When a neutral oxygen vacancy defect (Vac(O)) in hexagonal La3YO6 (P-6m2) (relative to the pure elements, supercell of 30 atoms) is calculated with HSE (remark: doubtful: it includes the strain energy of another functional's geometry), the formation energy is 6.12 eV.
We ran r²SCAN on the (100) surface of NaAgN2O4 (Fdd2) (9.6 Å film) and found that its ionization energy is 5.79 eV.